DFT results

the surface dissociation step HfNI3* + * → HfNI2* + I* on Hf/N-terminated HfN(100) was studied in optB88-vdW//rev-vdW-DF2 (remark: this method puts whole depositions too far uphill), where its ΔE_r (each adsorbed species calculated separately) equals 0.19 eV.